Ta3NbC4 in C2/m / LDA / density of states within about 0.2 eV of the Fermi level 0.344 states/eV per atom
BaPbZr2O6 in Pmm2, +0.5% uniaxial strain along [010] / PBEsol / lattice constant a 4.163 Å / lattice constant b 8.367 Å / lattice constant c 4.195 Å / density 7.080 g/cm³ / mean distance to the nearest neighbour 2.182 Å / shortest distance from Ba to its first shell of neighbours 2.871 Å